Simulation summary

According to r2SCAN meta-GGA, Cr2Ir (Cmcm) (-1.5% biaxial strain in the (001) plane) has a longest distance from Cr to its first shell of neighbours of 2.708 Å and a strain normal to the (001) plane of 1.592 %.

According to r2SCAN+rVV10, Cr$_2$OSBr$_2$ (Pmmn) has a longest distance from Cr to its first shell of neighbours of 2.499 Å.